Compound	Space group	System	Functional	Remark	Result
monoclinic ZrO₂	-	Fe_Zr center, total magnetic moment 6 μB for q = +2 and 5 μB for q = +1	r2SCAN	the spin is unsure; one charge would lose its carrier to a band; the host also self-traps holes; such energies were too low in their lab check	vertical photoionization energy (hole release from charge +2) 0.62 eV
HfZrO₄	#7	Au_Hf center, total magnetic moment 0 μB for q = -3 and 1 μB for q = -4	r2SCAN	it has rearranged away from the named sites; one charge is never the lowest (negative U); such energies were too low in their lab check	vertical photoionization energy (electron release from charge -4) 1.54 eV
hexagonal La₂O₃	#164	Ge_La center, total magnetic moment 0 μB for q = -1 and 1 μB for q = -2	DD-r²SCAN	one charge is never the lowest (negative U); such values missed their lab check	vertical photoionization energy (electron release from charge -2) 2.83 eV
beta-Ga2O3	C2/m	Au on Ga's site, on the Ga site with 6 O neighbours at a mean 2.00 Å, net spin 0 μB at charge 0 and 1 μB at charge -1	HISS	such values missed their lab check	vertical photoionization energy (electron release from charge -1) 3.10 eV